DFT results

With HSE06@PBE, we obtain for InBN₂ in P3m1, trigonal (under 6 GPa) a theoretical energy band gap of 1.9 eV.